At the transition-state theory with Eckart tunneling on r2SCAN-D4//ωB97X-D3(BJ) level, the gas-phase abstraction Ni(EtCp)2 + CH3 → Ni(cyclo[C(CH2CH2)CHCHCHCH])(EtCp) + CH4 (remark: not checked against measurements; spin-contaminated) shows a log10 of the high-pressure-limit rate constant (cm³ molecule⁻¹ s⁻¹) at 100 °C of -18.6, a log10 of the high-pressure-limit rate constant (cm³ molecule⁻¹ s⁻¹) at 200 °C of -17.8, a log10 of the high-pressure-limit rate constant (cm³ molecule⁻¹ s⁻¹) at 300 °C of -17.1 and a log10 of the high-pressure-limit rate constant (cm³ molecule⁻¹ s⁻¹) at 400 °C of -16.6. At the transition-state theory with Eckart tunneling on PBE0-D3(BJ)//ωB97X-D3(BJ) level, the gas-phase reaction Nb(CH3)3Cl2 + N2H4 → Nb(NH2NH)(CH3)2Cl2 + CH4 (remark: the same calculation in ωB97M-V missed its lab check on rates) shows a log10 of the high-pressure-limit rate constant (cm³ molecule⁻¹ s⁻¹) at 100 °C of -17.0, a log10 of the high-pressure-limit rate constant (cm³ molecule⁻¹ s⁻¹) at 200 °C of -16.7, a log10 of the high-pressure-limit rate constant (cm³ molecule⁻¹ s⁻¹) at 300 °C of -16.5 and a log10 of the high-pressure-limit rate constant (cm³ molecule⁻¹ s⁻¹) at 400 °C of -16.3. According to transition-state theory with Eckart tunneling on r2SCAN-D4//ωB97X-D3(BJ), the gas-phase reaction SiBr2(NH2)2 + NH3 → SiBr(NH2)3 + HBr (remark: the same calculation in ωB97M-V missed its lab check on rates; a lower saddle may exist) has a log10 of the high-pressure-limit rate constant (cm³ molecule⁻¹ s⁻¹) at 100 °C of -13.5, a log10 of the high-pressure-limit rate constant (cm³ molecule⁻¹ s⁻¹) at 200 °C of -13.0, a log10 of the high-pressure-limit rate constant (cm³ molecule⁻¹ s⁻¹) at 300 °C of -13.0 and a log10 of the high-pressure-limit rate constant (cm³ molecule⁻¹ s⁻¹) at 400 °C of -13.1. At the transition-state theory with Eckart tunneling on r2SCAN-D4//ωB97X-D3(BJ) level, the gas-phase silylation reaction SiBr4 + SiH2Cl2 → SiHCl2SiBr3 + HBr (remark: not checked against measurements) shows a log10 of the high-pressure-limit rate constant (cm³ molecule⁻¹ s⁻¹) at 100 °C of -47.3, a log10 of the high-pressure-limit rate constant (cm³ molecule⁻¹ s⁻¹) at 200 °C of -40.3, a log10 of the high-pressure-limit rate constant (cm³ molecule⁻¹ s⁻¹) at 300 °C of -35.7 and a log10 of the high-pressure-limit rate constant (cm³ molecule⁻¹ s⁻¹) at 400 °C of -32.5. At the transition-state theory with Eckart tunneling on PW6B95-D3(BJ)//ωB97X-D3(BJ) level, the gas-phase abstraction Ta((CH3)3CN)(N(CH3)2)3 + CH3 → Ta(CH3C(CH2)(CH3)N)(N(CH3)2)3 + CH4 (remark: not checked against measurements) shows a log10 of the high-pressure-limit rate constant (cm³ molecule⁻¹ s⁻¹) at 100 °C of -18.3, a log10 of the high-pressure-limit rate constant (cm³ molecule⁻¹ s⁻¹) at 200 °C of -17.3, a log10 of the high-pressure-limit rate constant (cm³ molecule⁻¹ s⁻¹) at 300 °C of -16.6 and a log10 of the high-pressure-limit rate constant (cm³ molecule⁻¹ s⁻¹) at 400 °C of -16.0. According to transition-state theory with Eckart tunneling on PW6B95-D3(BJ)//ωB97X-D3(BJ), the homogeneous gas reaction in which Ru(CH2CHCH2)2 oxidatively adds NH3 to afford RuH(CH2CHCH2)2(NH2) (remark: the same calculation in ωB97M-V missed its lab check on rates; may be far slower at low pressure) has a log10 of the high-pressure-limit rate constant (cm³ molecule⁻¹ s⁻¹) at 100 °C of -17.6, a log10 of the high-pressure-limit rate constant (cm³ molecule⁻¹ s⁻¹) at 200 °C of -16.9, a log10 of the high-pressure-limit rate constant (cm³ molecule⁻¹ s⁻¹) at 300 °C of -16.3 and a log10 of the high-pressure-limit rate constant (cm³ molecule⁻¹ s⁻¹) at 400 °C of -15.9. At the transition-state theory with Eckart tunneling on CCSD(T)//ωB97X-D3(BJ) level, the gas-phase reaction SiH2I2 + (CH3)2NNH2 → SiH2INHN(CH3)2 + HI (remark: the same calculation in ωB97M-V missed its lab check on rates; its basis overbinds saddles with such heavy atoms, so the barrier is probably too low) shows a log10 of the high-pressure-limit rate constant (cm³ molecule⁻¹ s⁻¹) at 100 °C of -16.2, a log10 of the high-pressure-limit rate constant (cm³ molecule⁻¹ s⁻¹) at 200 °C of -16.0, a log10 of the high-pressure-limit rate constant (cm³ molecule⁻¹ s⁻¹) at 300 °C of -15.8 and a log10 of the high-pressure-limit rate constant (cm³ molecule⁻¹ s⁻¹) at 400 °C of -15.7. At the transition-state theory with Eckart tunneling on PBE0-D3(BJ)//ωB97X-D3(BJ) level, the gas-phase ligand exchange Rh(Me-amd)(CO)2 + Si2H6 → RhH(CO)2 + CH3NC(CH3)N(CH3)SiH2SiH3 (Me-amd: N,N'-dimethylacetamidinate) (remark: not checked against measurements) shows a log10 of the high-pressure-limit rate constant (cm³ molecule⁻¹ s⁻¹) at 100 °C of -20.6, a log10 of the high-pressure-limit rate constant (cm³ molecule⁻¹ s⁻¹) at 200 °C of -19.5, a log10 of the high-pressure-limit rate constant (cm³ molecule⁻¹ s⁻¹) at 300 °C of -18.7 and a log10 of the high-pressure-limit rate constant (cm³ molecule⁻¹ s⁻¹) at 400 °C of -18.1. According to transition-state theory with Eckart tunneling on CCSD(T)//ωB97X-D3(BJ), the gas-phase protolysis SiHCl(CH3)2 + H2 → SiH2ClCH3 + CH4 (remark: the same calculation in ωB97M-V missed its lab check on rates) has a log10 of the high-pressure-limit rate constant (cm³ molecule⁻¹ s⁻¹) at 100 °C of -52.5, a log10 of the high-pressure-limit rate constant (cm³ molecule⁻¹ s⁻¹) at 200 °C of -44.1, a log10 of the high-pressure-limit rate constant (cm³ molecule⁻¹ s⁻¹) at 300 °C of -38.6 and a log10 of the high-pressure-limit rate constant (cm³ molecule⁻¹ s⁻¹) at 400 °C of -34.7. According to transition-state theory with Eckart tunneling on PBE0-D3(BJ)//ωB97X-D3(BJ), the gas-phase abstraction Al(CH3CH(CH3)O)(CH3)2 + NH2 → Al(CH3CH(CH3)O)(CH2)(CH3) + NH3 (remark: overstated, as the saddle lies below the reactants) has a log10 of the high-pressure-limit rate constant (cm³ molecule⁻¹ s⁻¹) at 100 °C of -9.8, a log10 of the high-pressure-limit rate constant (cm³ molecule⁻¹ s⁻¹) at 200 °C of -10.6, a log10 of the high-pressure-limit rate constant (cm³ molecule⁻¹ s⁻¹) at 300 °C of -11.1 and a log10 of the high-pressure-limit rate constant (cm³ molecule⁻¹ s⁻¹) at 400 °C of -11.5. According to transition-state theory with Eckart tunneling on ωB97M-V//ωB97X-D3(BJ), the metathesis reaction SnCl2 + GeH4 → SnHCl + GeH3Cl in the gas phase (remark: not checked against measurements) has a log10 of the high-pressure-limit rate constant (cm³ molecule⁻¹ s⁻¹) at 100 °C of -26.9, a log10 of the high-pressure-limit rate constant (cm³ molecule⁻¹ s⁻¹) at 200 °C of -24.0, a log10 of the high-pressure-limit rate constant (cm³ molecule⁻¹ s⁻¹) at 300 °C of -22.1 and a log10 of the high-pressure-limit rate constant (cm³ molecule⁻¹ s⁻¹) at 400 °C of -20.7. At the transition-state theory with Eckart tunneling on PW6B95-D3(BJ)//ωB97X-D3(BJ) level, the gas-phase reaction MoH2Cp2 + cyclo[CH2SiH2CH2SiH2] → MoH(CH2SiH2CH2SiH3)Cp2 (second reactant: a molecular model of a carbosilane ring of two Si; surface modeled: a low-k organosilicate) (remark: not checked against measurements) shows a log10 of the high-pressure-limit rate constant (cm³ molecule⁻¹ s⁻¹) at 100 °C of -46.8, a log10 of the high-pressure-limit rate constant (cm³ molecule⁻¹ s⁻¹) at 200 °C of -39.9, a log10 of the high-pressure-limit rate constant (cm³ molecule⁻¹ s⁻¹) at 300 °C of -35.4 and a log10 of the high-pressure-limit rate constant (cm³ molecule⁻¹ s⁻¹) at 400 °C of -32.3.